Co_Ru⁰ (site 2 of 2) in Ru3CoNi2Al6 (No. 139) (periodic cell with 24 atoms) was studied in SCAN+rVV10, where its average DOS within approximately ±0.4 eV of the Fermi level equals 0.309 states/eV per atom.